Simulation summary

Q: What does MEAM (force field) give for AuCd-type MoPt ((010)-plane biaxial strain: -2.4%, cell clamped out of plane)?
A: The E_strained − E_unstrained is 34.62 meV atom⁻¹ and the average in-plane stress (σ_xx + σ_yy)/2 (tensile > 0) is -16.70 GPa.

Q: What does r2SCAN+SOC give for Si5CGe4 (#119) (under 6 GPa pressure)?
A: The density of electronic states g(E) within roughly 0.2 eV on either side of the Fermi level is 0.034 states/eV per atom.

Task: estimate the rSCAN result for rock-salt NaCl (Fm-3m) (+0.8% biaxial strain in the (110) plane).
Answer: calculated energy band gap 6.0 eV
Experimentally, unstrained NaCl (Fm-3m) has a band gap of 8.81 eV.

Q: What does DFT-PBEsol give for Zn2CdHgS3Se (#38) (+2.25% biaxial strain parallel to (100))?
A: The calculated energy band gap is 0.3 eV.